LAK on r2SCAN geometries predicts that a Zn atom (bonded to 4 O; 2.47 Å from the defect) at interstitial H (charge +1; as a hydroxyl; nearest metals Zn at 2.5 Å, Zn at 2.5 Å, Zn at 2.6 Å, Zn at 2.6 Å and Zn at 2.6 Å) in amorphous In-Zn oxide (In:Zn = 1:3) (remark: such values missed their lab check; a learned potential made the glass; includes a lasting rearrangement of the glass) has a nuclear quadrupole coupling constant C_Q of ⁶⁷Zn of 26.9 MHz.

r2SCAN gives a Zn atom (bonded to 4 O; to 5 O without the defect; 2.30 Å from the defect) at an O vacancy holding two H (charge +2; as one H on metal and a hydroxyl; the missing O was bonded to 2 Ga and 1 Zn; nearest metals Ga at 1.8 Å, Ga at 1.9 Å, Zn at 2.3 Å, Zn at 2.7 Å and Zn at 3.6 Å) in gallium zinc oxide (amorphous, 1 Ga per 2 Zn) (remark: such values missed their lab check; a learned potential made the glass) a nuclear quadrupole coupling constant C_Q of ⁶⁷Zn of 47.3 MHz and an EFG asymmetry parameter η of 0.45.

r2SCAN predicts that a Zn atom (bonded to 5 O; 3.90 Å from the defect) at an O vacancy holding one H (charge -1; as H on metal; the missing O was bonded to 2 In and 1 Zn; nearest metals In at 1.6 Å, In at 2.1 Å, In at 2.2 Å, Zn at 2.6 Å and Zn at 3.1 Å) in amorphous In-Ga-Zn oxide (In:Ga:Zn = 3:1:1) (remark: such values missed their lab check; a learned potential made the glass; it may ionize in a larger cell; metals trap two of the electrons, and in HSE06 such forms are almost never as stable as charge +1) has a nuclear quadrupole coupling constant C_Q of ⁶⁷Zn of 24.3 MHz and an EFG asymmetry parameter η of 0.08.

LAK on r2SCAN geometries predicts that a Zn atom (bonded to 3 O; to 4 O without the defect; 2.99 Å from the defect) at interstitial H (charge -1; as a hydroxyl; nearest metals Ga at 2.4 Å, Zn at 2.5 Å, Ga at 2.6 Å, Zn at 2.6 Å and Zn at 3.0 Å) in a-InGaZnO₄ (low density, 5.24 g/cc) (remark: such values missed their lab check; a learned potential made the glass; metals trap two of the electrons, and in HSE06 such forms are almost never as stable as charge +1; includes a lasting rearrangement of the glass) has a nuclear quadrupole coupling constant C_Q of ⁶⁷Zn of -13.0 MHz.

HSE06 on r2SCAN geometries gives a Zn atom (bonded to 4 O; 3.38 Å from the defect) at an O vacancy holding one H (charge +1; as H on metal; the missing O was bonded to 2 In, 1 Ga and 1 Zn; nearest metals In at 2.1 Å, In at 2.3 Å, Ga at 2.3 Å, Zn at 3.0 Å and Zn at 3.4 Å) in amorphous In-Ga-Zn oxide (In:Ga:Zn = 2:1:3) (remark: such values missed their lab check; a learned potential made the glass) a nuclear quadrupole coupling constant C_Q of ⁶⁷Zn of 21.6 MHz.

r2SCAN gives a Zn atom (bonded to 4 O at 1.88 to 1.97 Å) in amorphous indium gallium zinc oxide with an atomic ratio of In:Ga:Zn = 2:1:2 (quenched sample no. 2, free of defects) (remark: such values missed their lab check; a learned potential made the glass) a nuclear quadrupole coupling constant C_Q of ⁶⁷Zn of -15.8 MHz and an EFG asymmetry parameter η of 0.81.

r2SCAN predicts that a Zn atom (bonded to 3 O; 3.88 Å from the defect) at an O vacancy holding two H (charge 0; as two H on metals; the missing O was bonded to 1 In and 3 Zn; nearest metals Zn at 1.9 Å, Zn at 2.1 Å, Zn at 2.3 Å, In at 2.6 Å and Zn at 3.1 Å) in amorphous indium gallium zinc oxide with an atomic ratio of In:Ga:Zn = 1:1:4 (remark: such values missed their lab check; a learned potential made the glass) has a nuclear quadrupole coupling constant C_Q of ⁶⁷Zn of 44.3 MHz and an EFG asymmetry parameter η of 0.86.

LAK on r2SCAN geometries predicts that a Zn atom (bonded to 4 O; 3.53 Å from the defect) at an O vacancy (charge +2; the missing O was bonded to 3 In and 1 Zn; nearest metals Zn at 2.1 Å, In at 2.4 Å, In at 2.6 Å, In at 2.7 Å and Zn at 2.8 Å) in indium zinc oxide (amorphous, 1 In per 1 Zn) (remark: such values missed their lab check; a learned potential made the glass) has a nuclear quadrupole coupling constant C_Q of ⁶⁷Zn of 33.9 MHz.

r2SCAN gives a Zn atom (bonded to 4 O; 3.97 Å from the defect) at an O vacancy holding two H (charge +2; as one H on metal and a hydroxyl; the missing O was bonded to 2 In and 2 Zn; nearest metals Zn at 1.9 Å, In at 2.0 Å, In at 2.3 Å, Zn at 3.0 Å and Zn at 3.5 Å) in indium zinc oxide (amorphous, 1 In per 2 Zn) (remark: such values missed their lab check; a learned potential made the glass) a nuclear quadrupole coupling constant C_Q of ⁶⁷Zn of 16.1 MHz and an EFG asymmetry parameter η of 0.62.

HSE06 on r2SCAN geometries gives a Zn atom (bonded to 4 O; 3.28 Å from the defect) at an O vacancy holding one H (charge +1; as H on metal; the missing O was bonded to 2 Ga and 1 Zn; nearest metals Ga at 1.7 Å, Zn at 1.8 Å, Ga at 3.0 Å, Zn at 3.5 Å and Zn at 3.5 Å) in amorphous Ga-Zn oxide (Ga:Zn = 1:5) (remark: such values missed their lab check; a learned potential made the glass; includes a lasting rearrangement of the glass; the sign means little, as η is near 1) a nuclear quadrupole coupling constant C_Q of ⁶⁷Zn of -9.5 MHz.

LAK on r2SCAN geometries gives a Zn atom (bonded to 3 O; to 4 O without the defect; 1.62 Å from the defect) at an O vacancy (charge 0; the missing O was bonded to 1 Ga and 2 Zn; nearest metals Ga at 1.6 Å, Zn at 1.6 Å, Zn at 2.8 Å, Zn at 3.0 Å and Zn at 3.3 Å) in amorphous indium gallium zinc oxide with an atomic ratio of In:Ga:Zn = 2:1:1 (remark: such values missed their lab check; a learned potential made the glass) a nuclear quadrupole coupling constant C_Q of ⁶⁷Zn of 16.8 MHz.

LAK on r2SCAN geometries predicts that a Zn atom (bonded to 4 O; 2.38 Å from the defect) at interstitial H (charge +1; as a hydroxyl; nearest metals Ga at 2.4 Å, Zn at 2.4 Å, Ga at 2.6 Å, In at 2.9 Å and Ga at 3.1 Å) in amorphous In-Ga-Zn oxide (In:Ga:Zn = 1:3:6) (remark: such values missed their lab check; a learned potential made the glass) has a nuclear quadrupole coupling constant C_Q of ⁶⁷Zn of -22.6 MHz.

HSE06 on r2SCAN geometries gives a Zn atom (bonded to 4 O; 1.68 Å from the defect) at an O vacancy (charge 0; the missing O was bonded to 2 In, 1 Ga and 1 Zn; nearest metals Zn at 1.7 Å, Ga at 1.7 Å, In at 2.6 Å, In at 3.0 Å and In at 3.7 Å) in amorphous In-Ga-Zn oxide (In:Ga:Zn = 3:2:1) (remark: such values missed their lab check; a learned potential made the glass; the sign means little, as η is near 1) a nuclear quadrupole coupling constant C_Q of ⁶⁷Zn of -13.2 MHz.

LAK on r2SCAN geometries predicts that a Zn atom (bonded to 4 O; 2.58 Å from the defect) at interstitial H (charge +1; as a hydroxyl; nearest metals Zn at 2.5 Å, Zn at 2.5 Å, Zn at 2.6 Å, Zn at 2.7 Å and Zn at 2.8 Å) in indium zinc oxide (amorphous, 1 In per 5 Zn) (remark: such values missed their lab check; a learned potential made the glass; includes a lasting rearrangement of the glass) has a nuclear quadrupole coupling constant C_Q of ⁶⁷Zn of 25.3 MHz.

HSE06 on r2SCAN geometries predicts that a Zn atom (bonded to 5 O; to 4 O without the defect; 2.64 Å from the defect) at interstitial H (charge -1; as a hydroxyl; nearest metals In at 2.5 Å, Zn at 2.6 Å, In at 2.7 Å, In at 2.7 Å and In at 3.0 Å) in amorphous indium gallium zinc oxide with an atomic ratio of In:Ga:Zn = 4:1:1 (remark: such values missed their lab check; a learned potential made the glass; it may ionize in a larger cell; metals trap two of the electrons, and in HSE06 such forms are almost never as stable as charge +1) has a nuclear quadrupole coupling constant C_Q of ⁶⁷Zn of -24.6 MHz.

LAK on r2SCAN geometries predicts that a Zn atom (bonded to 4 O; 3.80 Å from the defect) at an O vacancy (charge 0; the missing O was bonded to 1 In, 1 Ga and 2 Zn; nearest metals Ga at 1.7 Å, In at 1.8 Å, Zn at 1.9 Å, Zn at 2.8 Å and Zn at 2.9 Å) in amorphous indium gallium zinc oxide with an atomic ratio of In:Ga:Zn = 5:1:6 (remark: such values missed their lab check; a learned potential made the glass) has a nuclear quadrupole coupling constant C_Q of ⁶⁷Zn of 22.5 MHz.

r2SCAN gives a Zn atom (bonded to 4 O; 3.59 Å from the defect) at an O vacancy (charge 0; the missing O was bonded to 1 In and 3 Zn; nearest metals In at 1.6 Å, Zn at 1.8 Å, Zn at 2.3 Å, Zn at 2.4 Å and Ga at 3.6 Å) in amorphous indium gallium zinc oxide with an atomic ratio of In:Ga:Zn = 1:1:2 (remark: such values missed their lab check; a learned potential made the glass) a nuclear quadrupole coupling constant C_Q of ⁶⁷Zn of -16.2 MHz and an EFG asymmetry parameter η of 0.06.

HSE06 on r2SCAN geometries predicts that a Zn atom (bonded to 4 O; 3.96 Å from the defect) at an O vacancy (charge 0; the missing O was bonded to 3 Ga; nearest metals Ga at 1.4 Å, Ga at 1.7 Å, Ga at 1.9 Å, Zn at 3.5 Å and Zn at 3.5 Å) in amorphous indium gallium zinc oxide with an atomic ratio of In:Ga:Zn = 1:3:2 (remark: such values missed their lab check; a learned potential made the glass) has a nuclear quadrupole coupling constant C_Q of ⁶⁷Zn of -12.3 MHz.

LAK on r2SCAN geometries gives a Zn atom (bonded to 4 O; 3.23 Å from the defect) at an O vacancy holding one H (charge +1; as H on metal; the missing O was bonded to 2 In and 2 Ga; nearest metals Ga at 1.8 Å, Ga at 2.1 Å, In at 2.5 Å, In at 2.5 Å and Zn at 3.2 Å) in amorphous indium gallium zinc oxide with an atomic ratio of In:Ga:Zn = 4:2:3 (remark: such values missed their lab check; a learned potential made the glass; the sign means little, as η is near 1) a nuclear quadrupole coupling constant C_Q of ⁶⁷Zn of -32.1 MHz.

HSE06 on r2SCAN geometries gives a Zn atom (bonded to 4 O; 3.17 Å from the defect) at interstitial H (charge +1; as a hydroxyl; nearest metals Ga at 2.3 Å, Ga at 2.5 Å, Zn at 2.6 Å, In at 2.7 Å and Zn at 3.2 Å) in amorphous indium gallium zinc oxide with an atomic ratio of In:Ga:Zn = 2:2:1 (remark: such values missed their lab check; a learned potential made the glass) a nuclear quadrupole coupling constant C_Q of ⁶⁷Zn of 15.6 MHz.